We ran DFT (r2SCAN) on Ni2In2Ga [Immm] and found that its formation energy is -0.22 eV/atom.